Task: estimate the DFT (r2SCAN) result for Au2GaTe3 (Cc).
Answer: density of states within about 0.4 eV of the Fermi level 0.381 states/eV per atom

Q: What does DFT (PBEsol) give for a substitutional silver impurity at the molybdenum site in TiTa$_2$Mo$_6$ (P$\bar{3}$1m) (substituted fraction x = 1/18)?
A: The density of states within about 0.4 eV of the Fermi level is 0.749 states/eV per atom.

Task: estimate the DFT (PBEsol) result for Zr$_8$RhPd$_3$ (P4/mmm).
Answer: density of states within about 0.4 eV of the Fermi level 0.757 states/eV per atom

Q: What does r²SCAN+D3(BJ) give for a neutral vanadium vacancy defect in VTaO$_4$ (I$\bar{4}$m2) (30-atom supercell)?
A: The density of states within about 0.4 eV of the Fermi level is 0.107 states/eV per atom, the spin polarisation near the Fermi level is 99.60 %, the net spin moment of the cell is 5 μB and the largest spin moment on one atom is 1.064 μB.

Q: What does DFT (LDA) give for Ir substituting for Pt (site 3 of 3) in V4Pt5Pd (P4/mmm) (20% Ir)?
A: The density of states within about 0.4 eV of the Fermi level is 0.824 states/eV per atom.

Task: estimate the hybrid DFT (HSE06) result for a substitutional cobalt impurity at the platinum site (site 1 of 2) in CrPt$_3$ (I4/mmm) (substituted fraction x = 1/24).
Answer: density of states within about 0.4 eV of the Fermi level 0.670 states/eV per atom, spin polarisation near the Fermi level 2.65 %, net spin moment of the cell 2.826 μB and largest spin moment on one atom 3.456 μB

Q: What does SOGGA give for TiMo5PtAl (Pmm2)?
A: The density of states within about 0.4 eV of the Fermi level is 0.955 states/eV per atom.

Task: estimate the DFT (r2SCAN) result for Mn3Ir5 (Cmmm).
Answer: density of states within about 0.4 eV of the Fermi level 0.896 states/eV per atom, spin polarisation near the Fermi level 45.82 % and largest spin moment on one atom 3.651 μB

Task: estimate the GFN1-xTB (tight binding) result for NbMoSe4 (R3m) (remark: doubtful: it relaxed to a cell whose proportions differ from the given one's by over 8%).
Answer: density of states within about 0.4 eV of the Fermi level 0.605 states/eV per atom

Task: estimate the hybrid DFT (HSE06) result for Ba$_5$Al$_5$Sn (P$\bar{6}$m2) (remark: doubtful).
Answer: density of states within about 0.4 eV of the Fermi level 0.297 states/eV per atom

Q: What does DFT (PBEsol) give for Ba2WAlO6 (I4/mmm)?
A: The density of states within about 0.4 eV of the Fermi level is 0.431 states/eV per atom.

Task: estimate the vdW-DF3-opt1 result for La$_3$Rh$_2$Ga$_3$ (P$\bar{6}$2m).
Answer: density of states within about 0.4 eV of the Fermi level 0.782 states/eV per atom